GGA-PBEsol gives LaYO3 (P-3m1) (-0.5% biaxial strain in the (10-10) plane) a volume of 14.6 Å³ per atom.
HSE gives Sr3CoFe2O6 (P4/mmm) a calculated band gap of 0.00 eV.